## MgGaAl [Pnma, #62], (112) surface plane
r²SCAN results
E_vac − E_F: 4.1 eV